Formula & Symmetry & Case & Functional & Remark & Result \\
\hline
cubic MgO (magnesium monoxide) & Fm$\bar{3}$m, no. 225 & Pd replacing Mg, charge +2, atom: Mg with 6 O at 2.06 to 2.14 Å, 3.0 Å from the defect & PBEsol ΔSCF on r2SCAN geometries & such values missed their lab check, which had only other elements; the frozen core may make Mg's shifts 10 to 20% too large & Mg 2p core-electron binding energy shift (ΔCEBE) relative to the pristine lattice 0.75 eV \\
h-BN & P63/mmc & Mg on B's site next to O on N's site, at the measured lattice, charge 0, atom: Mg with 3 N at 1.88 to 2.18 Å and 1 O at 1.92 Å, part of the defect & PBEsol ΔSCF on r2SCAN geometries & such values missed their lab check, which had only other elements; the frozen core may make Mg's shifts 10 to 20% too large & Mg 2p core-level binding energy shift relative to substitutional Mg on the B site in charge state -1 1.91 eV \\